{"formula": "ordered Sn0.2Ge0.8S0.4Te0.6", "sg": "#160", "case": "(11-20) face, t_film = 8.1 Å", "xc": "LDA", "remark": "doubtful: it includes the strain energy of another functional's geometry", "γ_surf [J/m2]": 0.48}